Within MS2, HfZr2AuN in P4/mmm (remark: doubtful: it includes the strain energy of another functional's geometry) is found to have an alloy formation enthalpy from the Pm-3m parent compounds Hf$_{3}$AuN and Zr$_{3}$AuN of 0.444 meV/atom.